Computed values

HSE gives an iron substitutional on gallium in rock-salt GaTe (Fm-3m) (substituted fraction x = 1/27) (remark: doubtful) a mean density of states in a window of roughly ±0.4 eV centred on EF of 0.328 states/eV per atom.